- an isolated pair of neutral Mn and Pt atoms, lowest electronic state found: scalar-relativistic r2SCAN energy gap between the two lowest electronic configurations found at 0.3 Å 0.46 eV, energy gap between the two lowest electronic configurations found at 0.35 Å 0.60 eV, energy gap between the two lowest electronic configurations found at 0.4 Å 0.43 eV, energy gap between the two lowest electronic configurations found at 0.45 Å 0.71 eV, energy gap between the two lowest electronic configurations found at 0.5 Å 0.78 eV, energy gap between the two lowest electronic configurations found at 0.6 Å 0.56 eV
- two-atom system of uncharged Se and Lu in free space, lowest electronic state identified: scalar-relativistic r2SCAN energy gap between the two lowest electronic configurations found at 1.4 Å 0.35 eV, energy gap between the two lowest electronic configurations found at 1.5 Å 0.92 eV
- two-atom system of uncharged Al and Re in free space, lowest electronic state identified: scalar-relativistic r2SCAN energy gap between the two lowest electronic configurations found at 1.3 Å 0.40 eV, energy gap between the two lowest electronic configurations found at 1.4 Å 0.51 eV, energy gap between the two lowest electronic configurations found at 1.5 Å 0.95 eV, energy gap between the two lowest electronic configurations found at 2 Å 0.91 eV, energy gap between the two lowest electronic configurations found at 2.2 Å 0.36 eV
- two-atom system of uncharged K and Mo in free space, lowest electronic state identified: scalar-relativistic r2SCAN energy gap between the two lowest electronic configurations found at 2.8 Å 0.59 eV, energy gap between the two lowest electronic configurations found at 3 Å 0.54 eV
- two-atom system of uncharged Ti and V in free space, lowest electronic state identified: scalar-relativistic r2SCAN energy gap between the two lowest electronic configurations found at 1.2 Å 0.78 eV, energy gap between the two lowest electronic configurations found at 1.3 Å 0.16 eV, energy gap between the two lowest electronic configurations found at 1.4 Å 0.31 eV, energy gap between the two lowest electronic configurations found at 1.5 Å 0.50 eV, energy gap between the two lowest electronic configurations found at 1.6 Å 0.55 eV, energy gap between the two lowest electronic configurations found at 1.8 Å 0.49 eV
- an isolated pair of neutral Al and Pb atoms, lowest electronic state found: scalar-relativistic r2SCAN energy gap between the two lowest electronic configurations found at 0.45 Å 0.62 eV, energy gap between the two lowest electronic configurations found at 0.5 Å 0.41 eV, energy gap between the two lowest electronic configurations found at 0.6 Å 0.89 eV, energy gap between the two lowest electronic configurations found at 0.9 Å 0.40 eV, energy gap between the two lowest electronic configurations found at 1 Å 0.25 eV, energy gap between the two lowest electronic configurations found at 1.1 Å 0.67 eV
- two-atom system of uncharged Sn and Sb in free space, lowest electronic state identified: scalar-relativistic r2SCAN energy gap between the two lowest electronic configurations found at 2.4 Å 0.05 eV
- two-atom system of uncharged S and Ta in free space, lowest electronic state identified: scalar-relativistic r2SCAN energy gap between the two lowest electronic configurations found at 1.5 Å 0.10 eV, energy gap between the two lowest electronic configurations found at 1.6 Å 0.10 eV, energy gap between the two lowest electronic configurations found at 1.8 Å 0.13 eV, energy gap between the two lowest electronic configurations found at 2 Å 0.11 eV